Calculated properties

bare Mo(110) surface, surface Mo atom (bonded to 10 Mo, and to C of the adsorbate; level with the adsorbate-free surface's top heavy atom; one of 3 alike) beside intact adsorbed CH3, at a coverage of 0.89/nm²
functional: r²SCAN on r²SCAN+rVV10 geometries
Bader charge of Mo (ground state): 0.13 e
Bader charge of Mo (with the core hole, counting its charge): -0.31 e
range of the initial-state Mo 3d5/2 shifts over the like atoms (highest less lowest): 0.06 eV

non-crystalline Al2O3 bearing 7.2 fluorine atoms per nm², etch step HBr(g) → Br (on 1 Al) + H (on 1 O), with the surface's O-Al and O-Al parted (HBr splitting its H-Br bond, starting over Al and O), simulation box with 1.11 nm² in-plane area
functional: r²SCAN+rVV10
remark: a surface atom is also pulled from its site; one patch of a glass that a learned potential made; the surface is metastable, as it has a lower form; charges from the smooth valence density
total Bader charge of the atoms that came from the gas (with the products adsorbed): -0.09 e

bare WC(0001), ending in W, ordered monolayer of the phosphonic acid C4H11O3P (R-PO(OH)2 → RPO3H* + ½ H2, R = butyl), packing density 4.55 molecules/nm², 1 per supercell
functional: optB88-vdW on rev-vdW-DF2 geometries
remark: not checked against measurements
reaction energy per molecule (from the uncoated surface and the gas, negative if favourable): -3.41 eV

ordinary As-As bond with 2 additional fluorine atoms close to the interface between an Al2O3 overlayer and As-terminated GaAs(001), depth 1.0 Å in the GaAs, upper As-terminated (001) face against Al2O3, interface 1
functional: HSE06 hybrid DFT
remark: one site in one model; the passivant doesn't stay bonded at the defect; the defect moves or rebonds away from this site; not checked against measurements
binding energy (positive if bound) relative to 2 free F atoms (charge -1 before and after): 9.45 eV
binding energy (positive if bound) relative to 2 free F atoms (Fermi level at the VBM of GaAs): 9.66 eV
binding energy (positive if bound) relative to 2 free F atoms (Fermi level at mid-gap of GaAs): 10.91 eV
binding energy (positive if bound) relative to 2 free F atoms (Fermi level at the CBM of GaAs): 12.16 eV

ZnTe (F-43m), Al on Zn's site next to a vacancy of Zn, charge -1, Cs symmetry, local vibrational mode: the 3rd highest of 3
functional: r2SCAN meta-GGA
harmonic wavenumber: 289 cm-1
harmonic wavenumber (64-site cell, one k-point): 289 cm-1

splitting of surface-bound CHOH into surface-bound COH and one hydrogen adatom on the silicon/titanium-terminated (131) face of C54 TiSi2 (a-axis shortest, c-axis longest)
functional: rev-vdW-DF2
remark: this method missed its lab check
activation barrier from the adsorbed reactant: 0.86 eV

wurtzite GaN (P63mc), Fe on Ga's site next to Si on Ga's site, charge +1, spin 5/2, about C1 symmetry, nucleus: Ga with 4 N at 1.94 to 1.96 Å, 3.18 Å from the atom with the most spin
functional: DD-PBE0 on HSE06 geometries
remark: the isotropic part lacks core polarization
isotropic ⁶⁹Ga hyperfine coupling a: 6.69 MHz
axial ⁶⁹Ga hyperfine coupling b (A∥ = a + 2b): 1.13 MHz

AlI2(a) → AlI(a) + I(a) on the Al-terminated (10-11) face of Ni2Al3
functional: rev-vdW-DF2
remark: this method missed its lab check
activation barrier from the adsorbed reactant: 0.12 eV